DFT results

r2SCAN predicts that TlY(BO₃)₂ in #148 has a CBM effective mass of 0.87 m0.
r²SCAN+U predicts that Rb₃CdNi₂F₉ in #164 has a CBM effective mass of 2.90 m0.
r²SCAN+U+rVV10 gives NiV2F12 in P-1 a CBM effective mass of 25.00 m0.
r2SCAN predicts that Mn₂GeTe₂F₂ in #115 has a CBM effective mass of 1.10 m0.
r²SCAN+U gives CdCr₂PaO₈ in #119 a CBM effective mass of 4.90 m0.
r²SCAN+rVV10 gives C₁₄H₁₁N₂O₁₁Tb in #2 a CBM effective mass of 5.70 m0.
r2SCAN gives K₃BiTa₂O₉ in #164 a CBM effective mass of 0.49 m0.
r²SCAN+rVV10 predicts that Ra₂MnAs₂ in #72 has a CBM effective mass of 0.46 m0.